## B20 CoSi (P213), (001) surface, 4.4 Å film
RPBE results
computed band gap: 0.00 eV